DFT results

* splitting of the Si–H bond of the silicon-mimicking cluster Si(SiH3)(OH)2-H by a water molecule with NH3 assisting in aqueous media, associative pathway, 3 additional explicit waters, etchant concentration 1 mol/L: r2SCAN-D4/SMD//B3LYP-D4 (remark: this method missed its lab check) free energy of the pre-reaction complex with respect to the isolated reactants at 25 °C 1.6 kJ/mol, Gibbs free energy difference ΔG at 25 °C of transition state 1 (Si-O formation accompanied by H transfer) with respect to the sum of the isolated reactants 39.7 kJ/mol, ΔG of the adduct intermediate with respect to the separate reactants at 25 °C 34.4 kJ/mol, G_rel of the second TS (Si–H bond rupture with H transfer, 25 °C, zero at the isolated reactants) 44.9 kJ/mol, ΔG of the product complex vs. separated reactants (25 °C) -87.6 kJ/mol
* the aqueous oxidation of the Si-Si bond of SiF3-SiH2OH (a cluster model of silicon) by HO2⁻, 3 further explicit waters, etchant at 1 mol/L, multistep oxidation: ωB97M-V/SMD//B3LYP-D4 (remark: this method missed its lab check) free energy of the pre-reaction complex with respect to the isolated reactants at 25 °C -22.6 kJ/mol, Gibbs free energy of the first transition state (Si-O bond formation and 3 H transfers) relative to the separated reactants at 25 °C -4.7 kJ/mol, ΔG of the adduct intermediate with respect to the separate reactants at 25 °C -61.3 kJ/mol, ΔG(TS2) vs. separated reactants (Si–O forming, Si–Si and O–O breaking, 3 H transfers, 25 °C) -27.2 kJ/mol, ΔG of the product complex vs. separated reactants (25 °C) -649.8 kJ/mol
* the aqueous cleavage of the Ge-Ge bond of Ge(OH)-Ge at a corner of a ten-atom cage cut from germanium and capped with H, as on a (111) face (a cluster model of germanium) by OH⁻, 3 further explicit waters, etchant at 1 mol/L, direct path with no adduct: r2SCAN-D4/SMD//B3LYP-D4 (remark: this method missed its lab check) free energy of the pre-reaction complex with respect to the isolated reactants at 25 °C 4.6 kJ/mol, ΔG of the intermediate vs. separated reactants (bond broken, new group bound to the center, 25 °C) 55.8 kJ/mol, relative Gibbs energy of TS2 (hydrogen transfer, 25 °C, separated reactants as zero) 76.2 kJ/mol, ΔG of the product complex vs. separated reactants (25 °C) 28.3 kJ/mol
* HF-mediated Ga–O bond scission in the Ga2O3 model cluster Ga(OH)F(H2O)-OGa(OH)2(H2O) in water, 3 additional explicit H₂O, etchant at 1 mol L⁻¹, path starting with binding of the new group at the metal center: ωB97M-V/C-PCM//B3LYP-D4 (remark: this method missed its lab check; includes the metal's uptake of water; the metal may hold too few waters; forms with a further bridge, which can be much lower, were left out) free energy of the pre-reaction complex with respect to the isolated reactants at 25 °C -39.9 kJ/mol, Gibbs free energy difference ΔG at 25 °C of transition state 1 (Ga-F formation accompanied by H transfer) with respect to the sum of the isolated reactants -5.7 kJ/mol, ΔG of the product complex vs. separated reactants (25 °C) -34.9 kJ/mol
* hydrolysis of the Si–N bond in the silicon nitride cluster model Si(NH2)3-NH2 by water in aqueous solution, associative route in pure H₂O, 6 explicit waters in addition to the reactants: LC-ωPBE-D3(BJ)/SMD//B3LYP-D4 (remark: this method missed its lab check) free energy of the pre-reaction complex with respect to the isolated reactants at 25 °C 5.4 kJ/mol, Gibbs energy of activation Δ‡G for TS1 measured from the isolated reactants (formation of the Si-O bond, 25 °C) 63.8 kJ/mol, G(first intermediate, adduct) − G(separated reactants) at 25 °C -10.2 kJ/mol, relative free energy at 25 °C of the adduct formed as the second intermediate, with the sum of the isolated reactants set to zero -16.3 kJ/mol, relative free energy of TS2 at 25 °C (Si-N cleavage, separated reactants taken as zero) -8.2 kJ/mol, ΔG of the product complex vs. separated reactants (25 °C) -79.2 kJ/mol
* the aqueous cleavage of the Ga-O bond of GaCl2(H2O)-OGa(OH)2(H2O) (a cluster model of Ga2O3) by HF with H3O⁺, 3 further explicit waters, etchant at 1 mol/L, its parts already together, a path on which the metal first binds the new group: r2SCAN-D4/SMD//B3LYP-D4 (remark: this method missed its lab check; includes the metal's uptake of water; the metal may hold too few waters; forms with a further bridge, which can be much lower, were left out) free energy of the pre-reaction complex with respect to the isolated reactants at 25 °C -52.9 kJ/mol, Gibbs energy of activation Δ‡G for TS1 measured from the isolated reactants (formation of the Ga-F bond, 25 °C) -33.6 kJ/mol, relative Gibbs energy ΔG of the intermediate (bond uncleaved, incoming non-water group bound to the metal, 25 °C, separated reactants as zero) -46.0 kJ/mol, ΔG of the product complex vs. separated reactants (25 °C) -40.4 kJ/mol
* the aqueous cleavage of the Si-N bond of Si(NHSiH3)2(NH2)-NHSiH3 (a cluster model of silicon nitride) by H3PO4 with H3O⁺, 3 further explicit waters, etchant at 1 mol/L, its parts already together, associative path: ωB97M-V/SMD//B3LYP-D4 (remark: this method missed its lab check) free energy of the pre-reaction complex with respect to the isolated reactants at 25 °C -31.3 kJ/mol, Gibbs energy of activation Δ‡G for TS1 measured from the isolated reactants (formation of the Si-O bond, 25 °C) 8.2 kJ/mol, G(first intermediate, adduct) − G(separated reactants) at 25 °C -23.9 kJ/mol, relative Gibbs energy of TS2 (hydrogen transfer, 25 °C, separated reactants as zero) -18.3 kJ/mol, relative free energy at 25 °C of the adduct formed as the second intermediate, with the sum of the isolated reactants set to zero -46.0 kJ/mol, Gibbs energy ΔG of the Si–N bond-breaking transition state TS3 at 25 °C referenced to infinitely separated reactants -29.9 kJ/mol
* Si-O bond cleavage in Si(GeH3)3-OH by OH⁻(aq), with Si(GeH3)3-OH as a model cluster for SiGe, associative pathway, 3 additional explicit waters, etchant concentration 1 mol/L: r2SCAN-D4/SMD//B3LYP-D4 (remark: this method missed its lab check) free energy of the pre-reaction complex with respect to the isolated reactants at 25 °C -21.3 kJ/mol, Gibbs free energy difference ΔG at 25 °C of transition state 1 (Si-O formation accompanied by H transfer) with respect to the sum of the isolated reactants 32.6 kJ/mol, ΔG of the adduct intermediate with respect to the separate reactants at 25 °C 5.9 kJ/mol, Gibbs free energy ΔG at 25 °C of the second transition state, in which the Si–O bond breaks and H is transferred, referenced to infinitely separated reactants 36.3 kJ/mol, ΔG of the product complex vs. separated reactants (25 °C) -20.9 kJ/mol